{"formula": "Zr3O3N2", "sg": "Cmcm", "xc": "r2SCAN+rVV10 with independent particles and HSE06's gap, at 589 nm", "refractive-index anisotropy Δn at 589 nm (when below the direct energy gap)": 0.341, "real part of the refractive index at 589 nm (provided the direct gap exceeds the photon energy)": 2.30}
{"formula": "Li3CuF6(01-12) slab", "sg": "R-3, No. 148", "xc": "DFT (r2SCAN)", "specific surface energy [J/m^2]": 0.47}
{"formula": "K2ZnTe2(110) slab", "sg": "Ibam, No. 72", "xc": "r2SCAN+rVV10", "specific surface energy [J/m^2]": 0.29}
{"formula": "Ca2TeSe", "sg": "R3m, No. 160", "case": "temperature: 300, grain: 20", "xc": "DFT (PBEsol)", "κ_lat,c (300 K, BTE, PBEsol) [W/(m·K)]": 1.15}
{"formula": "BeGeAsP", "sg": "Cc, No. 9", "xc": "DFT (r2SCAN)", "crystal density [g cm⁻³]": 4.19, "decomposition energy (negative if stable) [meV per atom]": 3, "cohesive energy (E_coh) [eV/atom]": 3.77}
{"formula": "TbPt2Cu3", "sg": "P6/mmm, No. 191", "case": "wavelength: 1240, thickness: 200", "xc": "DFT (r2SCAN)", "b*": 7, "C*": 7, "solar absorptivity of a planar surface [%]": 33, "T_vis (daylight, 200 nm thick film) [%]": 0.00, "hyperbolic window width ΔE [eV]": 0.00, "difference in reflectivity between polarization directions at a wavelength of 1240 nm [points]": 13}
{"formula": "InSbSe", "sg": "Pnma", "case": "(001) surface", "xc": "r2SCAN+rVV10", "specific surface energy [J/m^2]": 0.30}
{"formula": "YInSe3", "sg": "Pnma, No. 62", "xc": "r2SCAN+rVV10", "crystal density [g cm⁻³]": 6.13, "decomposition energy (negative if stable) [meV per atom]": 75, "cohesive energy (E_coh) [eV/atom]": 4.37}
{"formula": "Cd3Te2Se", "sg": "Cc", "case": "temperature: 600, bands: hse06, carriers: holes, doping: 19", "xc": "strained cells' stresses (r2SCAN+rVV10)", "longitudinal modulus used as AMSET input [GPa]": 65}
{"formula": "La3In7", "sg": "Cmmm", "xc": "DFT (r2SCAN)", "shear modulus [GPa]": 26, "modulus of elasticity in tension [GPa]": 65}
{"formula": "Mg14HgZnO16", "sg": "P4/mmm, No. 123", "case": "temperature: 300, grain: 20", "xc": "DFT (PBEsol)", "average κL at room temperature without isotope scattering (PBEsol, phonon BTE) [W/(m·K)]": 7.55, "4ph share of the total scattering rate of heat-carrying phonons in a PBEsol phonon BTE calculation at room temperature [%]": 7.2, "MFP above which phonons contribute half of κL at room temperature from the Boltzmann transport equation with PBEsol [nm]": 22.5}
{"formula": "Na2ZnGeO4", "sg": "Pc", "xc": "r2SCAN+rVV10", "maximum directional lattice thermal conductivity at room temperature from the Boltzmann transport equation with r2SCAN [W/(m·K)]": 7.58}
{"formula": "defect chalcopyrite HgAl2Te4(110) slab", "xc": "r2SCAN+rVV10", "remark": "may be polar", "specific surface energy [J/m^2]": 0.55}
{"formula": "Dy2TeS2", "sg": "Immm, No. 71", "xc": "HSE06, of the electrons alone, at long wavelengths", "refractive index anisotropy (Δn)": 0.303, "refractive index n": 2.424}
{"formula": "Ag2In2SeS3", "sg": "C2, No. 5", "xc": "r2SCAN+rVV10", "shear modulus [GPa]": 13, "modulus of elasticity in tension [GPa]": 36}
{"formula": "ZnTi3N2", "sg": "P63/mmc", "xc": "anisotropic Eliashberg theory in r2SCAN", "anisotropic Eliashberg Tc with the r2SCAN functional (incl. SOC correction, if any) [K]": 1.4}